| Formula | System | Theory | Remark | Result |
|---|---|---|---|---|
| hydroxylated monoclinic HfO2(-111), with 2.3 terminal OH and 2.3 bridging OH per nm² | surface Hf atom (bonded to 6 O, and to O of the adsorbate; 2.0 Å below the adsorbate-free surface's top heavy atom) beside the adsorbed product of the step O-HfI3* + H2O → O-HfI2(OH)* + HI (earlier: HfI4 binds at O-H and loses I as HI), coverage 0.76 per nm² | HSE06 ΔSCF on r²SCAN+rVV10 geometries | its lab check passed, but had no case like this; the product may have lower forms; less sure for a transition metal in a compound | core-level Hf 4f7/2 binding-energy shift (relative to the substrate's own line) 0.10 eV |
| α-cristobalite SiO2(101) with 4.9 single silanols per nm² | Hf atom (in a molecule with no bond to the surface; bonded to 4 N) of intact adsorbed Hf(NEt2)4, coverage 0.61 per nm² | r²SCAN ΔSCF on r²SCAN+rVV10 geometries | not checked against measurements; at best metastable, as a reacted form is lower; less sure for a transition metal in a compound | core-level Hf 4f7/2 binding-energy shift (relative to Hf bonded to 4 N in gaseous Hf(NEt2)4) 0.60 eV; initial-state part of the Hf 4f7/2 shift (relative to Hf bonded to 4 N in gaseous Hf(NEt2)4) 1.13 eV; final-state (screening) part of the Hf 4f7/2 shift (relative to Hf bonded to 4 N in gaseous Hf(NEt2)4) -0.53 eV |
| p(2×2) asymmetric-dimer reconstruction of clean Ge(100) | Hf atom (in C6H18HfN3; bonded to 3 N, and to 2 Ge of the surface) of the adsorbed product of the step Hf(NMe2)4 → Hf(NMe2)3* + NMe2*, coverage 0.78 per nm² | r²SCAN ΔSCF on r²SCAN+rVV10 geometries | not checked against measurements; the product may have lower forms; less sure, as electrons probably drifted into a level that the hole pulls down; less sure for a transition metal in a compound | core-level Hf 4f7/2 binding-energy shift (relative to Hf bonded to 4 N in gaseous Hf(NMe2)4) 0.51 eV; final-state (screening) part of the Hf 4f7/2 shift (relative to Hf bonded to 4 N in gaseous Hf(NMe2)4) -1.96 eV |